DFT results

We ran GAM on NaAg3ZrSe2S2 in Cmm2 and found that its longitudinal speed of sound in a polycrystal is 2.884 km/s, its transverse speed of sound in a polycrystal is 1.517 km/s and its elastic Debye temperature is 164.3 K.

We ran MACE-MPA-0 (machine-learned potential) on the neutral point defect V_S (site 2 of 2) in Cd₃Zn₃S₄Se₂ in P4̄m2 (pure-element reservoirs, 24-atom supercell) and found that its formation energy is 2.74 eV.

When the (001) surface of FeCo2Al8 in Immm (15.9 Å film) is calculated with MACE-MPA-0 (machine-learned potential) (remark: not the ground state), the surface energy is 1.68 J/m².

When a (010) slab of BaMo₂F₈ in Immm (slab thickness = 4.2 Å) is calculated with WC (remark: not the ground state), the net magnetic moment is 0.55 μB per atom.

We ran HSE06+D3 on scandium oxyiodide in C2/m and found that its computed band gap is 3.12 eV.

When IrNiCu4 in P4/mmm is calculated with HSE03, the computed band gap is 0.00 eV.

We ran HSE06 on a (110) slab of AgIn₅ in P4/mmm (slab thickness = 4.6 Å) and found that its computed band gap is 0.00 eV.

We ran r2SCAN on Pd substituting for Zr in rock-salt ZrN in Fm-3m (1 in 16) (remark: doubtful) and found that its substitution energy is 4.57 eV.

We ran HSE06+D3(BJ) on Ti3S5Te in P3m1 and found that its density of states within about 0.4 eV of the Fermi level is 0.256 states/eV per atom.

We ran HISS on a (010) slab of ordered In₀.₅Al₀.₅S in Ima2 (slab thickness = 13.5 Å) and found that its computed smallest direct gap is 1.915 eV.

We ran HSE06 on LaS2 in Immm and found that its formation energy is -2.03 eV per atom. Measurements on LaS2 (phase not stated) find a formation enthalpy of -656 kJ/mol (298 K).

When a (101) slab of Ba₂Ag in I4/mmm (slab thickness = 11.7 Å) is calculated with N12, the work function is 2.07 eV.